Hf3RhCu2, (110) film, about 9 Å thick ({110} on the underlying cubic axes), with Ni for the outermost Cu by HSE03 -> work function 4.00 eV
BiCuZn, Se at the Bi position (Se(Bi)) in a sheet, 1/8 substitution by HSE06 hybrid DFT (remark: doubtful) -> work function 4.10 eV
tetragonal InIr₂Nb₂ (P4/mbm), (101) surface, 9.6 Å thick layer by MGGAC -> work function 4.05 eV
tetragonal Hf₅In₂Nb (I4/mmm), (100) surface, 6.5 Å thick layer by r2SCAN meta-GGA -> work function 4.05 eV
orthorhombic NiRh₂ (Pmmn), (010) surface, 9.2 Å thick layer by r2SCAN+rVV10 -> work function 5.03 eV
BaCuMnSe3 (Cmcm), (110) surface, 11.4 Å film by optB88-vdW -> work function 4.28 eV
monoclinic Cu₇Pt₅ (C2/m), (010) surface, 12.1 Å thick layer by r2SCAN meta-GGA -> work function 4.78 eV
In₂La₃, (010) film, thickness ≈ 7 Å, Pb substituted for the outermost In by DFT (PBEsol) -> work function 3.84 eV
Sc2Ir3Ga (P-3m1), (10-10) surface, 3.8 Å film by r2SCAN meta-GGA -> work function 3.08 eV
hexagonal CdEuSn (P6₃mc), (101̄0) surface, 4.2 Å thick layer by HISS -> work function 3.66 eV
tetragonal CeNi₂Si₂ (I4/mmm), (100) surface, 6.0 Å thick layer by DFT (PBEsol) -> work function 3.84 eV
tetragonal Ir₅Nb₄Zn (P4/mmm), (110) surface, 8.1 Å thick layer by r2SCAN+SOC -> work function 4.57 eV
NiAuIn4 (P4/mmm), (101) surface, 14.6 Å film by r2SCAN+rVV10 -> work function 4.21 eV
tetragonal ordered Mg₀.₈Zn₀.₂Y (P4/mmm), (101) surface, 10.8 Å thick layer by DFT (PBEsol) -> work function 3.18 eV
LaIrGe2, (001) film, about 9 Å thick, with Ni for the outermost Ir by BEEF-vdW -> work function 4.01 eV
Bi₄Pt₂Rh, (001) film, ca. 12 Å thick, in the ordered crystal's own setting, outermost Bi sites occupied by As by DFT (PBEsol) -> work function 4.89 eV
rhombohedral ordered Ta₀.₅Nb₀.₅C (R3m), (112̄0) surface, 4.6 Å thick layer by DFT (PBEsol) -> work function 3.98 eV
Ca2Pd2In3, (110) film, about 8 Å thick (on the ordered crystal's own axes), with Sr for the outermost Ca by HSE06 hybrid DFT -> work function 2.69 eV
Rh4InSe8 (F-43m), (001) surface, 10.5 Å film by r2SCAN+D3(BJ)-ATM -> work function 5.41 eV
Rh2CuAl8 (C2/m), (010) surface, 6.8 Å film by HSE06 hybrid DFT -> work function 4.39 eV
Pt2Sn (I4/mmm), (100) surface, 3.9 Å film by HSEsol -> work function 4.93 eV
B2 IrSc (Pm3̄m), (110) surface, 13.5 Å thick layer by rVV10 -> work function 4.44 eV
RhIn4 (P4/mmm), (001) surface, 17.9 Å film by r2SCAN meta-GGA -> work function 3.94 eV
Cr₂V₃W₆, (110) film, ≈8-Å-thick layer, indices in the ordered crystal's lattice basis by HSE06 hybrid DFT -> work function 4.72 eV
rhombohedral Bi₃Te₄ (R3̄m), sheet, 1L by r2SCAN+D3(BJ) -> work function 4.33 eV
hexagonal Co₆HfSi₆ (P6/mmm), (101̄1) surface, 11.0 Å thick layer by r2SCAN meta-GGA -> work function 5.04 eV
Nb3Pd, (010) film, about 9 Å thick ({110} on the underlying cubic axes), with Cr for the outermost Nb by r2SCAN meta-GGA (remark: doubtful: the run may have ended in a false, metastable or unconverged electronic or spin state) -> work function 3.82 eV
MnSnSb2O8 (Cmmm), (010) surface, 10.2 Å film by DFT (PBEsol) (remark: not the ground state) -> work function 5.40 eV
tetragonal AsCaNNi (P4/nmm), (100) surface, 5.5 Å thick layer by HSE06 hybrid DFT -> work function 3.12 eV
hexagonal CuGdGe (P6₃/mmc), (112̄0) surface, 4.2 Å thick layer by DFT (PBEsol) -> work function 3.88 eV
hexagonal Au₂Bi₃ (P6₃/mmc), (0001) surface, 13.3 Å thick layer by rMGGAC -> work function 4.20 eV
Ag₅MgSr, (100) film, thickness ≈ 7 Å, Li substituted for the outermost Ag by HSE06 hybrid DFT -> work function 2.84 eV